compound, case, method, remark, result
amorphous SiO₂ with a surface OH concentration of 4.1 × 10¹⁴ cm⁻², "etch step (*O)3Si(OH) + HCl(g) → (*O)2SiCl(OH) + *OH (HCl breaking the Si-O back bond), at a site where one Si atom starts bonded to O at 1.60, O at 1.63, O at 1.64, O at 1.64 Å, 1.45 nm² cell", r2SCAN+rVV10, "one patch of a glass that a learned potential made; one site of one small amorphous model; the surface is metastable, as it has a lower form", Bader charge on the reacting Si atom in the transition state 3.29 e; Bader charge on the reacting O atom in the transition state -1.58 e; Bader charge on the reacting Cl atom in the transition state -0.71 e; Bader charge on the reacting H atom in the transition state 0.65 e
otherwise hydrogen-covered 4H-SiC(112̄0), "reaction CH3* + H* → CH4(g) (recombinative desorption) at two bonded surface atoms (Si-CH3 and C-H), 1.07 nm² cell", r2SCAN+rVV10, -, Bader charge on the reacting Si atom in the transition state 2.89 e; Bader charge on the reacting H atom in the transition state 0.22 e